Simulation summary

r2SCAN run on HfTiNb2C4 in P2/m finished: average interband contribution to Im(ε) in the 800–2500 nm range = 12
r2SCAN+U run on plutonium trioxide in Pm-3m finished: electric field gradient Vzz at O = 7.47 ×10²¹ V/m², EFG asymmetry parameter η at the O site = 0.42, magnitude of e²qQ/h at the O site = 4.63 MHz, highest nuclear quadrupole resonance frequency of oxygen = 1.34 MHz
r2SCAN run on La2Ir3ZnP4 in P-4m2 finished: volume-normalized absorption cross section of a small nanosphere in water (400–700 nm) = 15 μm²/μm³, volume-normalized absorption cross section of a small nanosphere in water (700–1350 nm) = 8.4 μm²/μm³
HSE06 run on RbAgCdBr4 in P2_1/m finished: theoretical energy band gap = 3.52 eV